Calculated properties

[r2SCAN+rVV10 with HSE06 band edges] Pnma SrZrO3(010) on P63/mmc CuAlO2(10-10): valence-band offset (film minus the substrate) = -1.60 eV, conduction-band offset (film minus the substrate) = 0.202 eV
[r2SCAN+rVV10] PbI2(0001) (P6_3mc) [4H polytype]/InSe(0001) (P6_3/mmc) interface: interfacial work of separation = 0.167 J m-2, minimum distance across the interface d_min = 3.74 Å, interface dipole = -0.0614 eV
[r2SCAN+rVV10] Fm-3m Au(111) on R-3m LiRhO2(0001): minimum distance across the interface d_min = 2.74 Å, interface dipole = 2.48 eV
[r2SCAN+rVV10] SrTiO3(100) (Pm-3m)/ZnAs2(100) (P2_1/c) interface: interfacial work of separation = 0.627 J m-2, minimum distance across the interface d_min = 2.01 Å, interface dipole = -0.420 eV
[r2SCAN+rVV10 with HSE06 band edges] film of Ag2MoO4(110) (Fd-3m) on OsSi(110) (P2_13): valence-band offset (film minus the substrate) = -2.09 eV, conduction-band offset (film minus the substrate) = 0.610 eV
[r2SCAN+U] monoclinic CuLa3O6 (P2/m, monoclinic): bulk modulus B_0 = 128 GPa
[r2SCAN+rVV10 with HSE06 band edges] Fm-3m PbF2(111) on P63mc CdSe(10-10): valence-band offset (film minus the substrate) = -1.74 eV, conduction-band offset (film minus the substrate) = 2.23 eV
[r2SCAN+rVV10] YPO4(110) (I4_1/amd)/PtS(110) (P4_2/mmc) interface: interfacial work of separation = 0.526 J m-2, minimum distance across the interface d_min = 2.17 Å, interface dipole = -0.683 eV
[r2SCAN+rVV10 with HSE06 band edges] film of KI(100) (Fm-3m) on RbLuSe2(0001) (R-3m): valence-band offset (film minus the substrate) = -2.99 eV, conduction-band offset (film minus the substrate) = -0.938 eV
[r2SCAN+rVV10 with HSE06 band edges] film of CdSe(10-10) (P6_3mc) on CdTe(110) (F-43m): valence-band offset (film minus the substrate) = -0.442 eV, conduction-band offset (film minus the substrate) = -0.276 eV
[r2SCAN+rVV10] hexagonal SnCuLa (P6_3/mmc, hexagonal): mean atomic volume = 24.8 Å3/atom
[DFT-PBEsol] tetragonal Sn3PtCa4 (P4/mmm, tetragonal): bulk modulus B_0 = 49 GPa